{"formula": "CaLaSe₂", "sg": "R3̄m", "xc": "rVV10", "average DOS within approximately ±0.2 eV of the Fermi level [states/eV per atom]": 0.467, "average v_F [10⁵ m/s]": 4.912}
{"formula": "B2 NiMn", "sg": "Pm3̄m", "case": "+4.5% uniaxial strain along [111], other dimensions held", "xc": "DFT-HSE06", "average DOS within approximately ±0.2 eV of the Fermi level [states/eV per atom]": 0.134, "DOS spin polarization near E_F [%]": 99.83, "maximum atom-resolved spin moment [μB]": 4.107, "energy relative to the unstrained structure [meV per atom]": 19.81, "applied uniaxial stress (σ > 0 for tension) [GPa]": 10.93}